Task: estimate the PBE+D3(BJ) result for hexagonal VZrS₄ in P6̄m2.
Answer: mass per unit volume 3.936 g/cm3, mean distance to the closest neighbouring atom 2.467 Å, cell length a 3.358 Å, c-axis length 11.69 Å and average nearest-neighbor distance at the 6-coordinate V site 2.409 Å

Task: estimate the DFT-PBEsol result for orthorhombic zinc germanium nitride in Pmn2₁.
Answer: mass per unit volume 5.962 g/cm3 and mean distance to the closest neighbouring atom 1.873 Å

Task: estimate the DFT-PBE result for SnSiO4 in I41md.
Answer: mass per unit volume 5.635 g/cm3, mean distance to the closest neighbouring atom 1.824 Å, cell length a 6.465 Å, c-axis length 5.944 Å and average nearest-neighbor distance at the 6-coordinate Si site 1.860 Å

Q: What does DFT-PBE give for ScNi2In in Fm-3m?
A: The mass per unit volume is 7.412 g/cm3, the mean distance to the closest neighbouring atom is 2.722 Å, the cell length a is 6.286 Å and the average nearest-neighbor distance at the 8-coordinate Ni site is 2.722 Å.

Task: estimate the PBE+D3(BJ) result for trigonal NbSSe in P3̄m1.
Answer: mass per unit volume 5.669 g/cm3, mean distance to the closest neighbouring atom 2.504 Å, cell length a 3.366 Å, c-axis length 12.18 Å and average nearest-neighbor distance at the 6-coordinate Nb site 2.529 Å

Task: estimate the PBE+D3(BJ) result for tetragonal Ga₂SbBi in P4mm.
Answer: mass per unit volume 7.843 g/cm3, mean distance to the closest neighbouring atom 2.872 Å, cell length a 4.606 Å, c-axis length 4.693 Å and average nearest-neighbor distance at the 12-coordinate Ga site 3.296 Å

Task: estimate the DFT-PBEsol result for tetragonal Hg₃PbSeTe₃ in P4/mmm.
Answer: mass per unit volume 9.560 g/cm3, mean distance to the closest neighbouring atom 2.970 Å, cell length a 6.096 Å, c-axis length 5.940 Å and average nearest-neighbor distance at the 6-coordinate Pb site 3.022 Å

Q: What does DFT-PBEsol give for rhombohedral WZrN₂ in R3̄m?
A: The mass per unit volume is 11.69 g/cm3, the mean distance to the closest neighbouring atom is 2.192 Å, the cell length a is 3.147 Å, the c-axis length is 15.05 Å and the average nearest-neighbor distance at the 6-coordinate W site is 2.176 Å.

Task: estimate the DFT-PBEsol result for orthorhombic Al₄Ni₂Mo₃ in C222.
Answer: mass per unit volume 6.764 g/cm3, mean distance to the closest neighbouring atom 2.543 Å, cell length a 4.688 Å, cell length b 8.056 Å, c-axis length 6.671 Å and mean distance between the Mo site and its first-shell neighbors 2.720 Å

Q: What does DFT-PBEsol give for HfO2 in I4/m?
A: The mass per unit volume is 8.301 g/cm3, the mean distance to the closest neighbouring atom is 1.977 Å, the cell length a is 9.207 Å, the c-axis length is 3.974 Å and the average nearest-neighbor distance at the 5-coordinate Hf site is 2.050 Å.
Experimentally, HfO2 (phase not stated) has a density of 10.2 g/cm³.

Task: estimate the DFT-PBE result for CSi9 in I-4.
Answer: mass per unit volume 2.457 g/cm3, mean distance to the closest neighbouring atom 2.144 Å, cell length a 8.258 Å, c-axis length 5.250 Å and average nearest-neighbor distance at the 4-coordinate C site 1.948 Å

Q: What does DFT-PBEsol give for rhombohedral BiAuAsCl in R3m?
A: The mass per unit volume is 8.574 g/cm3, the mean distance to the closest neighbouring atom is 2.752 Å, the cell length a is 3.857 Å, the c-axis length is 23.28 Å and the average nearest-neighbor distance at the 7-coordinate Bi site is 2.985 Å.